BLYP run on TiP in Fm-3m, on the lattice of ScP finished: density of states within about 0.2 eV of the Fermi level = 1.039 states/eV per atom, mean Fermi velocity = 3.627 10⁵ m/s, shear modulus (Hill average) = 44.21 GPa, Young's modulus (Hill average) = 102.7 GPa, elastic constant C11 = 103.2 GPa, elastic constant C12 = 24.17 GPa
TASK run on orthorhombic LaNiSn2 in Cmcm, #63 finished: density of states within about 0.2 eV of the Fermi level = 0.401 states/eV per atom
DFT-r2SCAN run on HfMn2Sb2 in I4/mmm finished: density of states within about 0.2 eV of the Fermi level = 0.533 states/eV per atom, spin polarisation near the Fermi level = -13.53 %, shear modulus (Hill average) = 25.54 GPa, Young's modulus (Hill average) = 69.64 GPa, elastic constant C11 = 113.5 GPa, elastic constant C12 = 98.34 GPa
DFT-r2SCAN run on CrV2MoO6 in R3, -2.4% biaxial strain in the (0001) plane (remark: doubtful) finished: density of states within about 0.2 eV of the Fermi level = 0.629 states/eV per atom, spin polarisation near the Fermi level = -12.42 %, largest spin moment on one atom = 2.562 μB